Computed values

When HfPtTe4 [C2/m] is calculated with PET-OMAD-S (machine-learned potential) (remark: doubtful: it includes the strain energy of another functional's geometry), the heat of formation is -0.47 eV/atom.
We ran DFT-PBEsol on CuAgCdSiSe2Te2 [C2] and found that its heat of formation is -0.22 eV/atom.
We ran BEEF-vdW on Mg2MnSe3 [Imm2] (remark: doubtful: it includes the strain energy of another functional's geometry) and found that its heat of formation is -1.02 eV/atom.
We ran DFT (r2SCAN) on Ta3CoPd2Ge3 [Amm2] and found that its heat of formation is -0.32 eV/atom.